Simulation summary

When a neutral aluminum-on-gallium antisite (site 2 of 7) in Ga₇AlAsSb₇ (R3m) (supercell size: 48 atoms, reference: pure elements) is calculated with HSE (remark: doubtful: it includes the strain energy of another functional's geometry), the defect formation energy is -0.06 eV.
When a two-dimensional (2D) nanosheet of TaSn₂S₄Se₂ (C2/m) (number of layers: 2) is calculated with HSE06+D3(BJ), the work function is 5.42 eV.
We ran GGA-PBEsol on a tungsten dopant on a zirconium site in Zr₂GaSb₃ (P4̄m2) (1-in-8 replacement) and found that its substitution energy is 2.64 eV.
We ran HISS on Cl substituting for S in Sc5Sb3S (P-31m) (1 in 6) and found that its density of states within about 0.4 eV of the Fermi level is 0.484 states/eV per atom.
We ran LDA on the neutral sulfur vacancy in Y₃AsS₂ (Immm) (supercell size: 30 atoms, reference: pure elements) (remark: doubtful: it includes the strain energy of another functional's geometry) and found that its defect formation energy is 5.13 eV.
We ran HSE on a (101̄0)-oriented surface of MgTiN₂ (R3̄m) (3.5 Å thick film) and found that its calculated band gap is 1.74 eV.
When a (100)-oriented surface of beta-TaNO (P2₁/c) (14.7 Å thick film) is calculated with TASK, the ionization energy is 6.88 eV.
When Na₄AgI₅ (R3̄m) is calculated with LDA, the mean electron mass is 0.27 m_e.
When a (101̄0)-oriented surface of Nb₂W₃Mo₄ (P3̄m1) (7.7 Å thick film) is calculated with HSE (remark: doubtful: it includes the strain energy of another functional's geometry), the surface energy is 3.56 J/m2.
We ran r²SCAN on an arsenic dopant on a selenium site (site 4 of 4) in a sheet of Ge₆SnSe₈ (1-in-16 replacement) and found that its electron affinity is 4.90 eV.
When the (010) surface of AgCdInS3 (Cm) (6.1 Å film) is calculated with EV93, the electron affinity is 3.76 eV.
When a (101)-oriented surface of V₃B₂ (P4/mbm) (7.9 Å thick film) is calculated with GGA-PBEsol, the surface energy is 4.20 J/m2.
We ran r2SCAN+rVV10 on the neutral titanium vacancy in a sheet of ordered Zr₀.₂₅Ti₀.₇₅Se₂ (36-atom supercell) (remark: doubtful: the moment doesn't fit the electron count, so bands are partly filled on this k-mesh) and found that its net spin moment of the cell is 1.5 μB and its largest spin moment on one atom is 0.397 μB.
When the neutral nickel vacancy (9-fold site) in CeNiZn (P6̄2m) (supercell size: 27 atoms, reference: pure elements) is calculated with PET-OMat-S (machine-learned potential), the defect formation energy is 1.20 eV.
We ran PBEsol+D3(BJ) on I substituting for Te (site 2 of 2) in BiTe2Br4 (P-1) (1 in 8) and found that its calculated widest gap near the Fermi level is 0.656 eV and its calculated gap between filled and empty levels is 0.116 eV.
When an indium dopant on a silver site in AgNCO (R3̄) (with 8.33% indium) is calculated with HSE03, the calculated widest gap near the Fermi level is 3.560 eV and the calculated gap between filled and empty levels is 3.560 eV.
When a (010)-oriented film of MgTiAu₄ (~9 Å slab cut parallel to {001} of the tetragonal parent structure, with Hg occupying the outermost Au sites) is calculated with vdW-DF-cx, the work function is 4.59 eV.
We ran HISS on a (100)-oriented surface of Ni₃Sn₂Sb (Cmcm) (5.9 Å thick film) (remark: doubtful) and found that its density of states within about 0.2 eV of the Fermi level is 0.264 states/eV per atom.
We ran r²SCAN on a cadmium dopant on a gallium site in Y₄PdAg₂Ga (R3̄m) (1-in-4 replacement) and found that its lattice constant a is 5.077 Å, its lattice constant c is 24.86 Å, its mean distance from the doped site to its 14 nearest neighbours is 3.324 Å and its change in volume per atom is 0.866 %.
We ran TPSS on a two-dimensional (2D) nanosheet of GeSb₂SeTe₃ (Pm) (number of layers: 2) (remark: doubtful) and found that its work function is 5.32 eV.
We ran HSE03 on a neutral H interstitial in Y2RhPt5 (Pbam) (32-atom cell) and found that its density of states within about 0.4 eV of the Fermi level is 0.625 states/eV per atom.
When a magnesium dopant on an aluminum site in L12 titanium trialuminide (Pm3̄m) (1-in-24 replacement) is calculated with r²SCAN, the substitution energy is 0.54 eV.
When a (100)-oriented surface of W₂Mo (I4/mmm) (11.0 Å thick film) is calculated with HSE03, the work function is 3.95 eV.
When a (112̄0)-oriented surface of SrMg₂As₂ (P3̄m1) (4.4 Å thick film) is calculated with r²SCAN, the ionization energy is 4.44 eV.